Simulation summary

formula & space group & case & method & remark & result \\
\hline
SrSnTeO6 & P312 & - & PBEsol & - & lowest optical phonon at the zone centre (negative if imaginary) 125.6 cm⁻¹; mean electronic relative permittivity 3.485; long-wavelength refractive index (mean over directions) 1.867; birefringence (extraordinary less ordinary index) -0.178 \\
Rb2 S1 Sb2 Sc2 & I4/mmm & - & PET-MAD-S 1.6 (machine-learned potential) & - & lowest optical phonon at the zone centre (negative if imaginary) 56.51 cm⁻¹ \\
ordered Sn$_{0.4}$Ge$_{0.6}$S$_{0.2}$Te$_{0.8}$ & C2/m & - & SevenNet-l3i5 (machine-learned potential) & - & lowest optical phonon at the zone centre (negative if imaginary) -99.21 cm⁻¹ \\
Ca1 Ni1 O3 & Pm$\bar{3}$m & - & HSE06 & doubtful & lowest optical phonon at the zone centre (negative if imaginary) 106.0 cm⁻¹ \\
Fe2 Mo1 Pt1 & I$\bar{4}$m2 & - & SevenNet-l3i5 (machine-learned potential) & - & lowest optical phonon at the zone centre (negative if imaginary) -113.9 cm⁻¹ \\
RhCu5 & P2/m & - & PBEsol & - & lowest optical phonon at the zone centre (negative if imaginary) 86.31 cm⁻¹ \\
Mg1 Si4 Sr1 & P6/mmm & - & PBEsol & - & lowest optical phonon at the zone centre (negative if imaginary) 102.8 cm⁻¹ \\
Ag1 Au1 Ni8 Sn2 & P3m1 & - & MACE-MPA-0 (machine-learned potential) & - & lowest optical phonon at the zone centre (negative if imaginary) 34.84 cm⁻¹ \\
C8 Si5 Ti3 & P3m1 & - & PET-OMAD-S (machine-learned potential) & - & lowest optical phonon at the zone centre (negative if imaginary) 60.76 cm⁻¹ \\
Co7 V1 & P$\bar{6}$m2 & - & SevenNet-l3i5 (machine-learned potential) & - & lowest optical phonon at the zone centre (negative if imaginary) 83.11 cm⁻¹ \\
Pd1 Pt7 & Fm$\bar{3}$m & - & EAM (force field) & - & lowest optical phonon at the zone centre (negative if imaginary) 69.72 cm⁻¹ \\
Al2 Fe2 Y1 & I4/mmm & - & MACE-MPA-0 (machine-learned potential) & - & lowest optical phonon at the zone centre (negative if imaginary) 141.0 cm⁻¹ \\
Ca1 Ni1 Si2 & R$\bar{3}$m & - & HSE06 & - & lowest optical phonon at the zone centre (negative if imaginary) 131.2 cm⁻¹ \\
As1 H1 Mg1 Zn1 & R$\bar{3}$m & - & MACE-MPA-0 (machine-learned potential) & - & lowest optical phonon at the zone centre (negative if imaginary) -200.8 cm⁻¹ \\
Ca4 Ir2 N4 Ni1 Pt1 & Fmmm & - & PET-OMat-S (machine-learned potential) & - & lowest optical phonon at the zone centre (negative if imaginary) 62.96 cm⁻¹ \\
Y6ScGaN8 & P2/m & - & PET-OMAD-S (machine-learned potential) & - & lowest optical phonon at the zone centre (negative if imaginary) -61.37 cm⁻¹ \\
TiFe2Al & P4/mmm & -2.25% biaxial strain in the (100) plane & EAM (force field) & - & lowest optical phonon at the zone centre (negative if imaginary) 169.8 cm⁻¹ \\
Co5 Cu7 & Cmmm & - & EAM (force field) & - & lowest optical phonon at the zone centre (negative if imaginary) 79.70 cm⁻¹ \\
C$_{26}$H$_{28}$N$_{4}$O$_{2}$ & P2$_{1}$/c & - & PET-OMat-S+D3(BJ) (machine-learned potential) & - & lowest optical phonon at the zone centre (negative if imaginary) 35.32 cm⁻¹ \\
Fe2 Sn3 V1 & Cmmm & - & PET-OMat-S (machine-learned potential) & - & lowest optical phonon at the zone centre (negative if imaginary) 77.53 cm⁻¹ \\
NiMn2TiO6 & R3 & - & r2SCAN & - & lowest optical phonon at the zone centre (negative if imaginary) 166.7 cm⁻¹ \\
C$_{26}$H$_{18}$Se$_{2}$ & P$\bar{1}$ & pressure: 0.5 GPa & HSE06+D3(BJ) & - & lowest optical phonon at the zone centre (negative if imaginary) 32.85 cm⁻¹ \\
Ag1 Co1 Cu2 & Pmm2 & - & EAM (force field) & - & lowest optical phonon at the zone centre (negative if imaginary) 52.18 cm⁻¹ \\
Ba2 Hf1 O4 & I4/mmm & +1% equibiaxial strain in (110) & PBEsol & - & lowest optical phonon at the zone centre (negative if imaginary) 74.73 cm⁻¹; mean electronic relative permittivity 4.433; long-wavelength refractive index (mean over directions) 2.105 \\